Calculated properties

Q: What does r²SCAN+rVV10 give for R-3m Ge4As2Te7(0001) on R-3m SnSb2Te4(0001)?
A: The interface dipole Δ is 0.16 eV.